Simulation summary

crystal & symmetry & system & method & remark & result \\
\hline
(Mg, Hf) co-doped layered hexagonal AlN with 16.7% Mg and 16.7% Hf on the cation sites, layers held flat & - & clamped to the wurtzite phase's (0001) plane at -1% biaxial strain, one quasi-random Al32Mg8Hf8N48 cell & r2SCAN+rVV10 & not checked against measurements & lattice constant a 3.203 Å; lattice constant c 4.565 Å \\
wurtzite AlN & P63mc & Ca on Al's site next to Zn on Al's site, charge +1, spin 3/2, about Cs symmetry, nucleus: Al with 4 N at 1.85 to 1.95 Å, 1.95 Å from the atom with the most spin, mean of 2 alike & r2SCAN on HSE06 geometries & a state with opposed spins is lower; the ground state is unsure & quadrupole coupling eQVzz/h of ²⁷Al 9.84 MHz; net spin on the atom (in its Voronoi cell) -0.003 electrons \\